SiH3N(CH3)2(ads) → SiH2N(CH3)2(ads) + H(ads) on Si-terminated NiSi2(111), PF3-precovered at 1.7 nm⁻², supercell area of 1.15 nm² | RPBE//rev-vdW-DF2 (remark: the barrier may be too high, as the path starts above the reactants' lowest state; the saddle has no imaginary mode on a rigid slab; any barrier to entering the layer is left out) | saddle-point energy with respect to the gaseous reactant: 0.42 eV